DFT results

- fluorinated monoclinic HfO2(-111), with 18.3 F per nm², surface Hf atom (bonded to 4 O and 4 F; 2.4 Å below the adsorbate-free surface's top heavy atom; one of 3 alike) beside intact adsorbed SiMe3(NMe2), coverage 0.76 per nm²: PBEsol ΔSCF on r2SCAN+rVV10 geometries (remark: its lab check passed, but had no case like this; the surface is metastable, as it has a lower form; a bond of the surface opens; less sure for a transition metal in a compound) Hf 4f7/2 binding energy shift relative to the substrate peak 0.84 eV
- amorphous SiO2 with 4.1 OH per nm², Hf atom (in C9H24HfN3; bonded to 3 N, and to O of the surface) of the adsorbed product of the step O-H* + Hf(NEtMe)4 → O-Hf(NEtMe)3* + HNEtMe, coverage 0.69 per nm²: PBEsol ΔSCF on r2SCAN+rVV10 geometries (remark: not checked against measurements; one small patch, and a learned potential made the glass; the surface is metastable, as it has a lower form; the product may have lower forms; less sure for a transition metal in a compound) ΔBE(Hf 4f7/2) vs. Hf bonded to 4 N in Hf(NEtMe)4(g) 1.01 eV
- Si(100)-(2×1), with one NH2 and one H on each dimer, and every NH2 on the same side of the row, Hf atom (in C9H24HfN3; bonded to 3 N, and to 2 N of the surface) of the adsorbed product of the step N-H* + Hf(NEtMe)4 → N-Hf(NEtMe)3* + HNEtMe, coverage 0.85 per nm²: HSE06 ΔSCF on r2SCAN+rVV10 geometries (remark: not checked against measurements; the product may have lower forms; less sure, as electrons probably drifted into a level that the hole pulls down; less sure for a transition metal in a compound) ΔBE(Hf 4f7/2) vs. Hf bonded to 4 N in Hf(NEtMe)4(g) -0.86 eV
- clean (111) surface of copper, Hf atom (bonded to 4 I, and to 4 Cu of the surface) of intact adsorbed HfI4, coverage 1.14 per nm²: PBEsol ΔSCF on r2SCAN+rVV10 geometries (remark: not checked against measurements; less sure for a transition metal in a compound) E_B(Hf 4f7/2) + Φ(adsorbate-free surface) − E_B(Hf 4f7/2 of Hf bonded to 4 I in gas-phase HfI4) -2.39 eV
- bare C54-TiSi2(001), Hf atom (bonded to 4 Cl, and to 2 Si and 2 Ti of the surface) of intact adsorbed HfCl4, coverage 0.64 per nm²: r2SCAN ΔSCF on r2SCAN+rVV10 geometries (remark: not checked against measurements; the thin slab distorts; the surface is metastable, as it has a lower form; partly dissociated, with a bond stretched by over 18%; less sure for a transition metal in a compound) E_B(Hf 4f7/2) + Φ(adsorbate-free surface) − E_B(Hf 4f7/2 of Hf bonded to 4 Cl in gas-phase HfCl4) -5.27 eV, hafnium 4f7/2 chemical shift (initial-state part, relative to hafnium bonded to 4 Cl in HfCl4 vapour, after adding the work function of the surface without adsorbates) -2.17 eV, screening contribution ΔE_scr to the Hf 4f7/2 XPS shift from Hf with 4 Cl nearest neighbours in HfCl4 vapour, after adding the surface's pre-adsorption work function -3.10 eV
- clean (0001) surface of ruthenium, Hf atom (in C10H10ClHf; bonded to 10 C and Cl, and to 3 Ru of the surface) of reacted HfCp2Cl2 (split into C10H10ClHf (on Ru) and Cl (on Ru)), coverage 0.99 per nm²: PBEsol ΔSCF on r2SCAN+rVV10 geometries (remark: not checked against measurements; other products may be lower; less sure for a transition metal in a compound) core-level Hf 4f7/2 binding-energy shift (relative to Hf bonded to 2 Cl and 10 C in gaseous HfCp2Cl2, after adding the adsorbate-free surface's work function) -1.29 eV
- amorphous InGaZnO4 with 6.9 OH per nm², Hf atom (bonded to 4 N, and to O of the surface) of intact adsorbed Hf(NMe2)4, coverage 0.86 per nm²: PBEsol ΔSCF on r2SCAN+rVV10 geometries (remark: not checked against measurements; one small patch, and a learned potential made the glass; the surface is metastable, as it has a lower form; less sure for a transition metal in a compound) XPS chemical shift of Hf 4f7/2 with respect to Hf bonded to 4 N in TDMAHf vapor -0.05 eV
- TiN(111), with a full layer of O in the places of the next N, and H on one O in three, Hf atom (in Cl3Hf; bonded to 3 Cl, and to 3 O of the surface) of the adsorbed product of the step O-H* + HfCl4 → O-HfCl3* + HCl, coverage 1.08 per nm²: PBEsol ΔSCF on r2SCAN+rVV10 geometries (remark: not checked against measurements; an idealized termination; the product may have lower forms; less sure for a transition metal in a compound) E_B(Hf 4f7/2) + Φ(adsorbate-free surface) − E_B(Hf 4f7/2 of Hf bonded to 4 Cl in gas-phase HfCl4) -3.93 eV
- AlN(10-10), with one NH2 on each top Al and one H on each top N, Hf atom (in C6H18HfN3; bonded to 3 N, and to 2 N of the surface) of the adsorbed product of the step N-H* + Hf(NMe2)4 → N-Hf(NMe2)3* + HNMe2, coverage 1.08 per nm²: PBEsol ΔSCF on r2SCAN+rVV10 geometries (remark: not checked against measurements; the product may have lower forms; less sure for a transition metal in a compound) XPS chemical shift of Hf 4f7/2 with respect to Hf bonded to 4 N in TDMAHf vapor -1.21 eV
- amorphous Si3N4 surface with 4.3 NH2 and 4.3 NH groups per nm², Hf atom (bonded to 4 I, and to 2 N of the surface) of intact adsorbed HfI4, coverage 0.86 per nm²: HSE06 ΔSCF on r2SCAN+rVV10 geometries (remark: not checked against measurements; one small patch, and a learned potential made the glass; the surface is metastable, as it has a lower form; at best metastable, as a reacted form is lower; less sure, as electrons probably drifted into a level that the hole pulls down; less sure for a transition metal in a compound) Hf 4f7/2 binding energy shift relative to Hf bonded to 4 I in gas-phase HfI4 -2.39 eV
- hydrogen-passivated Ge(100)-2×1 surface with a single H on every dimer atom, Hf atom (in C6H18HfN3; bonded to 3 N, and to Ge of the surface) of the adsorbed product of the step Ge-H* + Hf(NMe2)4 → Ge-Hf(NMe2)3* + HNMe2, coverage 0.78 per nm²: HSE06 ΔSCF on r2SCAN+rVV10 geometries (remark: not checked against measurements; the product may have lower forms; less sure, as electrons probably drifted into a level that the hole pulls down; less sure for a transition metal in a compound) XPS chemical shift of Hf 4f7/2 with respect to Hf bonded to 4 N in TDMAHf vapor -0.22 eV
- GaN(10-10) with one NH2 on each surface Ga atom and one H on each surface N atom, Hf atom (in Cl3Hf; bonded to 3 Cl, and to 2 N of the surface) of the adsorbed product of the step N-H* + HfCl4 → N-HfCl3* + HCl, coverage 1.01 per nm²: PBEsol ΔSCF on r2SCAN+rVV10 geometries (remark: not checked against measurements; the product may have lower forms; less sure for a transition metal in a compound) Hf 4f7/2 binding energy shift relative to Hf bonded to 4 Cl in gas-phase HfCl4 -3.74 eV